TiAgCuAl₉ (P4mm, tetragonal), neutral Al monovacancy (next to 2 Ag, 8 Al and 2 Cu), 24-atom supercell; r²SCAN; mean radial shift ⟨Δr⟩ of the defect's first neighbours (negative if inward): -0.072 angstrom; maximum atomic displacement in the host lattice: 0.558 angstrom
NiAuSnBi (P3m1, trigonal), (112̄0) facet, film 6.3 angstroms in thickness; HSE; electronic DOS in a window of about ±0.2 eV centered on the Fermi energy: 0.505 states/eV per atom